Crystal & Space group & Case & Theory & Remark & Result \\
\hline
TaWMo$_2$ & P4/mmm & - & GGA-PBEsol & - & density of states within about 0.2 eV of the Fermi level 0.468 states/eV per atom; mean Fermi velocity 7.164 10⁵ m/s; shear modulus (Hill average) 124.5 GPa; Young's modulus (Hill average) 324.6 GPa; elastic constant C11 482.8 GPa; elastic constant C12 172.1 GPa \\
Cd$_5$HgS$_2$Se$_4$ & P1 & - & r2SCAN meta-GGA & - & volume 27.8 Å³/atom \\
Ca$_3$Ga$_4$Si$_2$ & C2/m & - & PET-MAD-S 1.6 (machine-learned potential) & - & lowest optical phonon at the zone centre (negative if imaginary) 58.05 cm⁻¹ \\
Zr4AlAs & P4/mcc & - & v2-sregTM & - & density of states within about 0.4 eV of the Fermi level 0.659 states/eV per atom \\
Co3Ni2Cu5 & P3m1 & - & WC & doubtful: it includes the strain energy of another functional's geometry & formation energy 0.04 eV/atom \\
Co2Ni8Zn & C2/m & (001) surface, 10.6 Å film & r2SCAN meta-GGA & - & net magnetic moment 0.85 μB/atom \\
W$_3$Se$_5$S & Cm & - & DFT-LDA & doubtful & mean electron effective mass 0.67 m_e \\
hafnium triselenide & P2$_1$/m & - & rev-vdW-DF2 & doubtful & density of states within about 0.4 eV of the Fermi level 0.160 states/eV per atom \\